Calculations on the reaction O-H* + Ru(tmm)(CO)3 → O-Ru(CO)3(tmm·H)* (Ru(tmm)(CO)3 = tricarbonyl(trimethylenemethane)ruthenium) at a full inhibitor layer of 1,3-diisopropylimidazol-2-ylidene (bound by IiPr + H* → C9H17N2*; 0.7 per nm²) on model SiOCH: methylated a-SiO2, 2.8 Si-CH3 nm⁻², 1.4 OH nm⁻² (cell footprint 1.45 nm², gas pressure set to 10 Pa) with transition-state theory on optB88-vdW//r2SCAN+rVV10 (remark: not checked against measurements; one patch of a glass that a learned potential made; the product can fall back, so it assumes a further step that takes 1 s; the slab may have a lower form; with estimated vibrations) yield a log10 of the net turnover frequency in s⁻¹ at 150 °C, neglecting competing reactions of -25.0, a log10 of the net turnover frequency in s⁻¹ at 250 °C, neglecting competing reactions of -22.9 and a log10 of the net turnover frequency in s⁻¹ at 350 °C, neglecting competing reactions of -21.5.

Calculations on the reaction O-[C3H9Si]* + ZnEt2 → O-ZnEt* + [C3H9Si]Et (ZnEt2 = diethylzinc) at a full inhibitor layer of (dimethylamino)trimethylsilane (bound by SiMe3(NMe2) + H* → SiC3H9* + C2H7N; 2.5 per nm²) on a-HfO2 (6.7 OH/nm²) (cell footprint 1.19 nm², gas pressure set to 10 Pa) with transition-state theory on r2SCAN+rVV10 (remark: not checked against measurements; one patch of a glass that a learned potential made; with estimated vibrations) yield a log10 of the net turnover frequency in s⁻¹ at 150 °C, neglecting competing reactions of -20.4, a log10 of the net turnover frequency in s⁻¹ at 250 °C, neglecting competing reactions of -16.8 and a log10 of the net turnover frequency in s⁻¹ at 350 °C, neglecting competing reactions of -14.4.

With transition-state theory on rev-vdW-DF2//r2SCAN+rVV10, we obtain for the reaction MoCl5 → MoCl4* + Cl* at a full inhibitor layer of (dimethylamino)trimethylsilane (bound by SiMe3(NMe2) → SiC5H14N* + ½ H2; 1.9 per nm²), less one molecule per cell, on bare TaN(100) (cubic, distorted) (cell footprint 1.54 nm², gas pressure set to 10 Pa) (remark: not checked against measurements; its electronic state is in doubt; the ideal slab's distortion is peculiar to this cell; the product can fall back, so it assumes a further step that takes 1 s; with estimated vibrations) a log10 of the net turnover frequency in s⁻¹ at 250 °C, neglecting competing reactions of 0.8, a log10 of the net turnover frequency in s⁻¹ at 400 °C, neglecting competing reactions of 0.6 and a log10 of the net turnover frequency in s⁻¹ at 550 °C, neglecting competing reactions of 0.5.

With transition-state theory on optB88-vdW//r2SCAN+rVV10, we obtain for the reaction [C4H10O3P]H* + MoF6 → [C4H10O3P]MoF5* + HF at a full inhibitor layer of butylphosphonic acid (bound by BuPO3H2 → PC4H10O3* + ½ H2; 5.4 per nm²) on bare W(110) (1.48 nm² cell, gas at 10 Pa) (remark: not checked against measurements; an unconfirmed saddle; each molecule is taken to wait as the bound ion; its electronic state is in doubt; the adsorbed precursor is ionized, so this holds only at about one per cell; the separated products may be too high; with estimated vibrations) a log10 of the net turnover frequency in s⁻¹ at 250 °C, neglecting competing reactions of 1.5, a log10 of the net turnover frequency in s⁻¹ at 400 °C, neglecting competing reactions of 3.7 and a log10 of the net turnover frequency in s⁻¹ at 550 °C, neglecting competing reactions of 4.1.

With transition-state theory on HSE06-D3(BJ)//r2SCAN+rVV10, we obtain for the reaction Ru(C5H5)* + H2 → RuH* + CpH on amorphous Al2O3 with 7.2 OH per nm², carrying the product of O-H* + RuCp2 → O-Ru(C5H5)* + CpH (1.11 nm² cell, gas at 10 Pa) (remark: not checked against measurements; a bond of the adsorbed molecule is much longer than in the gas; a lower path may exist; its electronic state is in doubt; one patch of a glass that a learned potential made; the product can fall back, so it assumes a further step that takes 1 s; the slab has a lower form; with estimated vibrations) a log10 of the net turnover frequency in s⁻¹ at 150 °C, neglecting competing reactions of -15.7, a log10 of the net turnover frequency in s⁻¹ at 250 °C, neglecting competing reactions of -14.9, a log10 of the net turnover frequency in s⁻¹ at 350 °C, neglecting competing reactions of -14.4 and a log10 of the net turnover frequency in s⁻¹ at 450 °C, neglecting competing reactions of -14.0.

With transition-state theory on rev-vdW-DF2//r2SCAN+rVV10, we obtain for the reaction Hf(NMe2)4 → C8H23HfN4* + H* (by C-H scission; Hf(NMe2)4 = tetrakis(dimethylamido)hafnium) at a full inhibitor layer of bis(dimethylamino)dimethylsilane (bound by SiMe2(NMe2)2 → SiC4H12N* + C2H6N*; 1.3 per nm²) on clean (001) surface of C54-type TiSi2 (cell footprint 1.57 nm², gas pressure set to 10 Pa) (remark: not checked against measurements; a product has no bond to the surface, and might desorb; assumes that the H is carried off; the slab has a lower form; with estimated vibrations) a log10 of the net turnover frequency in s⁻¹ at 150 °C, neglecting competing reactions of -17.9, a log10 of the net turnover frequency in s⁻¹ at 250 °C, neglecting competing reactions of -15.9 and a log10 of the net turnover frequency in s⁻¹ at 350 °C, neglecting competing reactions of -14.6.

Calculations on the reaction PCl3 → PCl2* + Cl* on Ge(100)-2×1:H, with a single H on every dimer atom (cell footprint 1.28 nm², gas pressure set to 10 Pa) with transition-state theory on optB88-vdW//r2SCAN+rVV10 (remark: r2SCAN+rVV10 missed its lab check on sticking probabilities; a structure isn't fully relaxed; an approximate top, which may be no true saddle; other bonds change too; the product can fall back, so it assumes a further step that takes 1 s; the saddle may be that of another motion) yield a log10 of the net turnover frequency in s⁻¹ at 150 °C, neglecting competing reactions of -10.9, a log10 of the net turnover frequency in s⁻¹ at 250 °C, neglecting competing reactions of -8.9, a log10 of the net turnover frequency in s⁻¹ at 350 °C, neglecting competing reactions of -8.9 and a log10 of the net turnover frequency in s⁻¹ at 450 °C, neglecting competing reactions of -9.4.

With transition-state theory on rev-vdW-DF2//r2SCAN+rVV10, we obtain for the reaction [C4H9O3P]H* + MoCl5 → [C4H9O3P]MoCl4* + HCl at a full inhibitor layer of butylphosphonic acid (bound by BuPO3H2 → PC4H10O3* + H*; 2.8 per nm²) on wurtzite-type CoO(0001) surface with a bridging OH coverage of 5.7 nm⁻² (model of the native oxide of Co) (cell footprint 1.40 nm², gas pressure set to 10 Pa) (remark: not checked against measurements; a chelated product may be lower; an unconfirmed saddle; its electronic state is in doubt; the separated products may be too high; this method nearly closes the oxide's gap; with estimated vibrations) a log10 of the net turnover frequency in s⁻¹ at 250 °C, neglecting competing reactions of 4.1, a log10 of the net turnover frequency in s⁻¹ at 400 °C, neglecting competing reactions of 4.1 and a log10 of the net turnover frequency in s⁻¹ at 550 °C, neglecting competing reactions of 4.0.